Calculated properties

Q: What does r²SCAN+rVV10 give for trigonal Au2Cd2MgY (P-3m1)?
A: The density of electronic states g(E) within roughly 0.2 eV on either side of the Fermi level is 0.440 states/eV per atom.

Task: estimate the revTPSS result for tetragonal Pd2PtTa (P4/mmm).
Answer: density of electronic states g(E) within roughly 0.2 eV on either side of the Fermi level 1.441 states/eV per atom and avg. Fermi velocity vF 2.236 10⁵ m/s

Task: estimate the LDA result for rhombohedral Ca2LaO2 (R-3m).
Answer: density of electronic states g(E) within roughly 0.2 eV on either side of the Fermi level 0.429 states/eV per atom

Q: What does WC give for orthorhombic Cu3Rh (Pmmm)?
A: The density of electronic states g(E) within roughly 0.2 eV on either side of the Fermi level is 0.904 states/eV per atom and the avg. Fermi velocity vF is 3.249 10⁵ m/s.

Q: What does r2SCAN give for BaCu2As2 (P4/nmm) (+3.6% shear strain between [001] and [100])?
A: The density of electronic states g(E) within roughly 0.2 eV on either side of the Fermi level is 0.387 states/eV per atom, the strain energy per atom is 4.911 meV per atom and the τ_shear is 2.166 GPa.

Q: What does r2SCAN give for orthorhombic Ag2K (Imma) (on the lattice of KIn2)?
A: The density of electronic states g(E) within roughly 0.2 eV on either side of the Fermi level is 0.314 states/eV per atom.

Q: What does HSE06 give for tetragonal NbRh2Zn (P4/mmm) (on the lattice of MoRh2Zn)?
A: The density of electronic states g(E) within roughly 0.2 eV on either side of the Fermi level is 0.567 states/eV per atom and the avg. Fermi velocity vF is 6.752 10⁵ m/s.

Q: What does GAM give for tetragonal Ru5Si4Ta (P4/mmm) (+1.5% biaxial strain in the (110) plane)?
A: The density of electronic states g(E) within roughly 0.2 eV on either side of the Fermi level is 0.393 states/eV per atom and the mean biaxial stress (tension positive) is 6.721 GPa.

Task: estimate the AM05 result for BaPt4Cd (F-43m).
Answer: density of electronic states g(E) within roughly 0.2 eV on either side of the Fermi level 0.743 states/eV per atom

Task: estimate the PBEsol result for monoclinic HgO6RuSr2 (C2/m) (on the lattice of Sr2RuZnO6).
Answer: density of electronic states g(E) within roughly 0.2 eV on either side of the Fermi level 0.428 states/eV per atom, spin polarization ratio near the Fermi energy 92.66 % and largest on-site spin moment 1.040 μB

Task: estimate the OFR2 result for Y2ScAg (P4mm).
Answer: density of electronic states g(E) within roughly 0.2 eV on either side of the Fermi level 1.518 states/eV per atom and avg. Fermi velocity vF 2.235 10⁵ m/s

Q: What does HSE06 give for tetragonal MoRu2Si (P4/mmm)?
A: The density of electronic states g(E) within roughly 0.2 eV on either side of the Fermi level is 0.398 states/eV per atom and the avg. Fermi velocity vF is 7.048 10⁵ m/s.

Q: What does LDA give for tetragonal AgAu2Cu2Sn (P-4m2)?
A: The density of electronic states g(E) within roughly 0.2 eV on either side of the Fermi level is 0.368 states/eV per atom.

Task: estimate the WC result for tetragonal Au3V (P4/mmm) (remark: not the ground state; doubtful).
Answer: density of electronic states g(E) within roughly 0.2 eV on either side of the Fermi level 0.877 states/eV per atom and avg. Fermi velocity vF 3.871 10⁵ m/s

Q: What does r2SCAN give for orthorhombic HfNSc2 (Immm)?
A: The density of electronic states g(E) within roughly 0.2 eV on either side of the Fermi level is 0.740 states/eV per atom, the avg. Fermi velocity vF is 2.820 10⁵ m/s, the ħω_p (directional average) is 3.374 eV and the orientationally averaged ρλ figure of merit is 14.04 10⁻¹⁶ Ω m².

Q: What does PBEsol give for orthorhombic Sb2Sc3Se (Immm) (-1.2% uniaxial strain along [100])?
A: The density of electronic states g(E) within roughly 0.2 eV on either side of the Fermi level is 0.370 states/eV per atom, the strain energy per atom is 0.890 meV per atom and the uniaxial stress (+ tensile, − compressive) is -1.065 GPa.

Task: estimate the HSEsol+SOC result for trigonal AuPd (P3m1).
Answer: density of electronic states g(E) within roughly 0.2 eV on either side of the Fermi level 0.547 states/eV per atom and avg. Fermi velocity vF 5.147 10⁵ m/s

Task: estimate the LAK result for SrNbIr2Al (I-4m2).
Answer: density of electronic states g(E) within roughly 0.2 eV on either side of the Fermi level 0.806 states/eV per atom

Q: What does HSE06 give for cubic InV3 (Pm-3n)?
A: The density of electronic states g(E) within roughly 0.2 eV on either side of the Fermi level is 0.448 states/eV per atom, the spin polarization ratio near the Fermi energy is -19.70 % and the largest on-site spin moment is 0.560 μB.

Task: estimate the revTPSS result for tetragonal AuNiTa2 (P4mm).
Answer: density of electronic states g(E) within roughly 0.2 eV on either side of the Fermi level 0.641 states/eV per atom and avg. Fermi velocity vF 2.896 10⁵ m/s

Q: What does vdW-DF-C09 give for tetragonal F6MoSr (I4/m) (-2% uniaxial strain along [110])?
A: The density of electronic states g(E) within roughly 0.2 eV on either side of the Fermi level is 0.950 states/eV per atom, the spin polarization ratio near the Fermi energy is 100 % and the largest on-site spin moment is 1.616 μB.

Task: estimate the r2SCAN result for Mg4CuGa (I422).
Answer: density of electronic states g(E) within roughly 0.2 eV on either side of the Fermi level 0.360 states/eV per atom, ħω_p (directional average) 6.378 eV, intraband plasma frequency ωp (E ∥ ab) 6.373 eV, free-carrier plasma energy in the c direction 6.389 eV, orientationally averaged ρλ figure of merit 11.59 10⁻¹⁶ Ω m² and product of resistivity and electron mean free path in the ab plane 11.24 10⁻¹⁶ Ω m²

Q: What does r2SCAN give for orthorhombic Rh2Ta (Cmcm)?
A: The density of electronic states g(E) within roughly 0.2 eV on either side of the Fermi level is 0.619 states/eV per atom.

Q: What does LDA give for rhombohedral Ta5W2 (R-3m)?
A: The density of electronic states g(E) within roughly 0.2 eV on either side of the Fermi level is 0.933 states/eV per atom.